Q: What does r²SCAN+rVV10//rev-vdW-DF2 give for an adlayer of tmeda on Al-terminated NiAl(100) (1.49 nm² cell, tmeda: tetramethylethylenediamine) (remark: not checked against measurements; lies above a mixture of thinner and denser layers in rev-vdW-DF2)?
A: The average chemisorption or physisorption energy per adsorbate at 2.0 per nm², negative if bound is -1.39 eV.

Q: What does r²SCAN+rVV10//rev-vdW-DF2 give for C₂H₄ adsorbed on Ir(100) (A = 1.19 nm²)?
A: The average chemisorption or physisorption energy per adsorbate at 5.9 per nm², negative if bound is -1.65 eV and the average chemisorption or physisorption energy per adsorbate at 6.7 per nm², negative if bound is -1.57 eV.

Task: estimate the r²SCAN+rVV10//rev-vdW-DF2 result for CO adsorbed on Rh(100) (A = 1.16 nm²) (remark: a forced packing, past saturation).
Answer: average chemisorption or physisorption energy per adsorbate at 15.5 per nm², negative if bound -1.64 eV

Task: estimate the optB88-vdW//rev-vdW-DF2 result for an adlayer of dmbd on Al/Ru-terminated RuAl(110) (1.77 nm² cell, dmbd: 2,3-dimethylbutadiene) (remark: not checked against measurements; lies above a mixture of thinner and denser layers in rev-vdW-DF2).
Answer: average chemisorption or physisorption energy per adsorbate at 2.8 per nm², negative if bound -1.32 eV